DFT results

r2SCAN+rVV10 predicts that CeSr2LiSe4 [P2/m] has a volume of 28.0 Å³ per atom.